β-Si3N4(0001) covered with NH2 (6.0 nm⁻²) and NH (6.0 nm⁻²), band of the rock of CH2 bonded to C and N (mixed with the rock of CH3 bonded to C; rock of CH3 bonded to N; the higher in wavenumber of 2 such; one mode per cell) at the reacting site before the step N-Hf(NH2)(NEtMe)2* + NH3 → N-Hf(NH2)2(NEtMe)* + HNEtMe (earlier: Hf(NEtMe)4 binds at N-H and loses NEtMe as HNEtMe, then NH3 replaces the grafted group's NEtMe with NH2, releasing HNEtMe), supercell cross-section 1.5 nm² by r2SCAN+rVV10 (remark: such values missed their lab check in r2SCAN+rVV10) → harmonic frequency 1163 cm-1
amorphous InGaZnO4 with a surface OH density of 6.9 nm⁻², band of the Si-O stretch of O bonded to Ga and Si (one mode per cell) at the reacting site before the step O-SiH2(NEt2)* + H2O → O-SiH2(OH)* + HNEt2 (earlier: SiH2(NEt2)2 binds at O-H and loses NEt2 as HNEt2), supercell cross-section 1.2 nm² by GGA-PBEsol (remark: such values missed their lab check in r2SCAN+rVV10; one small patch, and a learned potential made the glass) → harmonic frequency 947 cm-1
amorphous SiO2 with a surface OH density of 4.1 nm⁻², band of the torsion of OH bonded to Si (one mode per cell) at the reacting site after the step O-H* + HfCl4 → O-HfCl3* + HCl, supercell cross-section 1.5 nm² by r2SCAN+rVV10 (remark: such values missed their lab check in r2SCAN+rVV10; one small patch, and a learned potential made the glass; the product may have lower forms; less sure, as it couples to atoms that were held) → harmonic frequency 454 cm-1, harmonic frequency with H replaced by D 340 cm-1
Al2O3(0001) (α phase, bare surface), band of the rock of CH3 bonded to Si (the lower in wavenumber of 2 such; one mode per cell) at the reacting site after the step SiMe2(NMe2)2 → SiMe2(NMe2)* + NMe2*, supercell cross-section 1.4 nm² by r2SCAN+rVV10 (remark: such values missed their lab check in r2SCAN+rVV10; other bonds also changed, which the equation doesn't show; the product may have lower forms) → harmonic frequency 771 cm-1
otherwise H-covered Si(110), band of the umbrella of GeH3 bonded to Ge (mixed with the umbrella of GeH3 bonded to Si; one mode per cell) at the reacting site after the step Ge2H6(g) → GeH3* + GeH3* (at two bonded surface atoms (bare Si and bare Ge)), 1.3 nm² cell by rev-vdW-DF2 (remark: the product may have lower forms) → harmonic frequency 740 cm-1
cubic indium oxide, Ge at the In position complexed with Si at the In position, charge +2, C1 symmetry, local vibrational mode: the 2nd highest of 5 found about its light atoms, mainly a stretch of O-Si by RPBE at r2SCAN's lattice (remark: its lab check passed, but had no case like this) → harmonic vibrational frequency 753 cm-1
bare Ir(111), band of the skeletal bend at N bonded to two C and two Ir (mixed with the skeletal bend at Ir bonded to 9 Ir and N; the 3rd highest in wavenumber of 3 such; one mode per cell) at the reacting site after the step Hf(NMe2)4 → Hf(NMe2)3* + NMe2*, 1.0 nm² cell by GGA-PBEsol (remark: such values missed their lab check in r2SCAN+rVV10; the product may have lower forms) → harmonic frequency 331 cm-1
germanium, substitutional N complexed with substitutional N, at the measured lattice, charge 0, D3d symmetry, local vibrational mode: the highest of 3, shared by the defect's N and N, 2-fold degenerate by r²SCAN (remark: a nearby empty level may soften the modes too much; the cell may be too small) → harmonic vibrational frequency 563 cm-1, ω_harm (64-site cell, 1 k-point) 585 cm-1, harmonic vibrational wavenumber after double ¹⁴N → ¹⁵N substitution of the defect's two N atoms 545 cm-1
(2×1)-O on Mo(110), 0.5 ML, threefold hollow adsorption, band of the twist of NH2 bonded to Mo and N (mixed with the rock of NH2 bonded to Mo and N; one mode per cell) at the reacting site after the step N2H4 → NHNH2* + H* (N2H4 dissociates at a bond to H), supercell cross-section 1.1 nm² by r2SCAN+rVV10 (remark: such values missed their lab check in r2SCAN+rVV10; the product may have lower forms) → harmonic frequency 1246 cm-1, harmonic frequency with H replaced by D 948 cm-1
zinc-blende InP in F-43m, B on In's site next to interstitial H, charge +1, C3v symmetry, local vibrational mode: the 3rd highest of 10, a bend or wag of H across its bond to P, 2-fold degenerate by HSE06 at r2SCAN's lattice → ω_harm (64-site cell, 1 k-point) 585 cm-1
C-type scandium oxide, Sc monovacancy complexed with the H interstitial, charge 0, C1 symmetry, local vibrational mode: the 2nd highest of 4, a bend or wag of H across its bond to O by RPBE at r2SCAN's lattice → harmonic vibrational frequency 913 cm-1
zircon-type hafnium silicate, Ti at the Hf position complexed with the H interstitial, charge 0, C1 symmetry, local vibrational mode: the highest of 3, mainly a stretch of O-H by HSE06 at r2SCAN's lattice → harmonic vibrational frequency 3469 cm-1
aluminum arsenide, C at the As position, charge -1, Td symmetry, local vibrational mode: the highest of 4, 3-fold degenerate by HSE06 at r2SCAN's lattice → ω_harm (64-site cell, 1 k-point) 609 cm-1
cubic yttrium oxide in Ia-3, no. 206, N at the O position complexed with an Y monovacancy, charge +2, C1 symmetry, local vibrational mode: the highest of 3 by RPBE at r2SCAN's lattice (remark: its lab check passed, but had no case like this) → harmonic vibrational frequency 1267 cm-1
W(110) with no preadsorbed species, band of the C-O stretch of CO bonded to Mo (the 2nd highest in wavenumber of 3 such; one mode per cell) at the reacting site after the step Mo(CO)6 → Mo(CO)5* + CO*, supercell cross-section 1.1 nm² by rev-vdW-DF2 (remark: such values missed their lab check in r2SCAN+rVV10; the product may have lower forms) → harmonic frequency 2006 cm-1
Cu(110) with no preadsorbed species, band of the Mo-Cl stretch of Cl bonded to Cu and Mo (one mode per cell) at the reacting site after the step MoO2Cl2 → MoO2Cl* + Cl*, supercell cross-section 1.1 nm² by GGA-PBEsol (remark: such values missed their lab check in r2SCAN+rVV10; the product may have lower forms) → harmonic frequency 337 cm-1
gallium arsenide, N at the As position complexed with a Ga monovacancy, charge -3, C3v symmetry, local vibrational mode: the highest of 2, 2-fold degenerate by r²SCAN → harmonic vibrational frequency 620 cm-1, ω_harm (64-site cell, 1 k-point) 610 cm-1, harmonic LVM frequency (defect nitrogen as ¹⁵N instead of ¹⁴N) 601 cm-1
Ru(0001) with no preadsorbed species, band of the C-H stretch of CH3 bonded to C (the higher in wavenumber of 2 such; one mode per cell) at the reacting site after the step AlMe2(OiPr) → AlMe(OiPr)* + Me*, supercell cross-section 1.0 nm² by r2SCAN+rVV10 (remark: such values missed their lab check in r2SCAN+rVV10; the product may have lower forms) → harmonic frequency 3043 cm-1, anharmonic wavenumber estimated from a Morse potential 2915 cm-1, harmonic frequency with H replaced by D 2231 cm-1
Ga2O3(010) (β phase, clean surface), band of the umbrella of CH3 bonded to Si (3 modes per cell) at the reacting site after the step SiMe3(NMe2) → SiMe3* + NMe2*, supercell cross-section 1.4 nm² by GGA-PBEsol (remark: such values missed their lab check in r2SCAN+rVV10; the product may have lower forms) → harmonic freq. (intensity-weighted avg.) 1205 cm-1
(NH2 + H)/GaN(10-10) at full coverage (one NH2 atop each surface Ga, one H atop each surface N), band of the antisymmetric N-H stretch of weakly hydrogen-bonded NH2 bonded to Ga and Hf (one mode per cell) at the reacting site after the step N-H* + HfCl4 → N-HfCl3* + HCl, supercell cross-section 1.0 nm² by GGA-PBEsol (remark: the product may have lower forms) → harmonic frequency 3395 cm-1
aminated monoclinic HfO2(001), with 3.8 bridging NH2 and 3.8 bridging OH per nm², band of the bend of OH bonded to three Hf (the higher in wavenumber of 2 such; one mode per cell) at the reacting site after the step N-H* + HfCl4 → N-HfCl3* + HCl, 1.1 nm² cell by GGA-PBEsol (remark: such values missed their lab check in r2SCAN+rVV10; the product may have lower forms) → harmonic frequency 963 cm-1
Rh(111) with no preadsorbed species, band of the antisymmetric deformation of CH3 bonded to C (mixed with the umbrella of CH3 bonded to C; the lower in wavenumber of 2 such; one mode per cell) at the reacting site before the step Et* + H* → C2H6 (earlier: C2H6 dissociates at a bond to H), supercell cross-section 1.0 nm² by r2SCAN+rVV10 (remark: such values missed their lab check in r2SCAN+rVV10) → harmonic frequency 1377 cm-1
fluorite calcium fluoride, Na at the Ca position complexed with a F self-interstitial, charge 0, Cs symmetry, local vibrational mode: the highest of 3, an asymmetric F-F-F stretch by r²SCAN (remark: the structure may be metastable in r2SCAN; the structure changed as it relaxed) → harmonic vibrational frequency 611 cm-1, ω_harm (72-site cell, 1 k-point) 611 cm-1
α-quartz germanium dioxide, P at the Ge position, charge +1, C2 symmetry, local vibrational mode: the 2nd highest of 9, mainly a stretch of O-P by PBEsol at r2SCAN's lattice (remark: its lab check passed, but had no case like this) → harmonic vibrational frequency 1047 cm-1
4H-silicon carbide, N at the C position complexed with O at the C position, 4H polytype, charge -1, C1 symmetry, local vibrational mode: the 2nd highest of 2, in a phonon gap by r²SCAN (remark: its lab check passed, but had no case like this) → harmonic vibrational frequency 662 cm-1, harmonic frequency ω with the defect oxygen atom labeled as ¹⁸O instead of ¹⁶O 657 cm-1, harmonic LVM frequency (defect nitrogen as ¹⁵N instead of ¹⁴N) 661 cm-1
dimerized 2×1 (100) surface of Si0.5Ge0.5 with one hydrogen atom chemisorbed on each dimer atom, band of the torsion of CH3 bonded to C (mixed with the motion of the slab's own bonds; one mode per cell) at the reacting site after the step Si-H* + Hf(NEtMe)4 → Si-Hf(NEtMe)3* + HNEtMe, supercell cross-section 1.2 nm² by r2SCAN+rVV10 (remark: one random arrangement of the alloy; the product may have lower forms; less sure, as it couples to atoms that were held) → harmonic frequency 324 cm-1, harmonic frequency with H replaced by D 251 cm-1
wurtzite ZnO in P63mc, Na on Zn's site next to S on O's site, charge +1, C1 symmetry, local vibrational mode: the 2nd highest of 3 found about its light atoms, in a phonon gap by HSE06 at r2SCAN's lattice (remark: its lab check passed, but had no case like this) → harmonic vibrational frequency 316 cm-1
hydroxyl-terminated hexagonal La2O3(0001) with a surface OH density of 10.0 nm⁻², band of the bend of OH bonded to three La (mixed with the Hf-O stretch of O bonded to Hf and three La; skeletal bend at La bonded to eight O; the 2nd highest in wavenumber of 3 such; one mode per cell) at the reacting site after the step O-HfCl3* + H2O → O-HfCl2(OH)* + HCl (earlier: HfCl4 binds at O-H and loses Cl as HCl), supercell cross-section 1.2 nm² by GGA-PBEsol (remark: such values missed their lab check in r2SCAN+rVV10; one of several forms of this termination; the product may have lower forms; less sure, as it couples to atoms that were held) → harmonic frequency 638 cm-1
CuAu-I ordered In0.5Ga0.5As in P-4m2, no. 115, Si at the In position complexed with a Ga monovacancy, In and Ga in alternate (001) planes (the real alloy is mostly random), charge -2, C1 symmetry, local vibrational mode: the highest of 3 by RPBE at r2SCAN's lattice → ω_harm (64-site cell, 1 k-point) 379 cm-1
zinc selenide, Zn monovacancy complexed with the H interstitial, charge -1, C3v symmetry, local vibrational mode: the 2nd highest of 2, a bend or wag of H across its bond to Se, 2-fold degenerate by RPBE at r2SCAN's lattice → ω_harm (64-site cell, 1 k-point) 482 cm-1